Computed values

We ran r²SCAN on the Ar_i^0 defect in Ca3TaN3 (Cmcm, No. 63) (28-atom supercell) and found that its calculated maximum bandgap in the neighbourhood of the Fermi energy is 0.918 eV and its calculated HOMO-LUMO energy gap ΔEHL is 0.918 eV.
When Mn substituting for Lu in fergusonite LuNbO4 (C2/c) (1 in 4) is calculated with HSE, the calculated maximum bandgap in the neighbourhood of the Fermi energy is 2.764 eV, the calculated HOMO-LUMO energy gap ΔEHL is 2.764 eV, the net μ_spin per cell is 4 Bohr magnetons and the largest local magnetic moment (spin contribution) is 3.522 Bohr magnetons.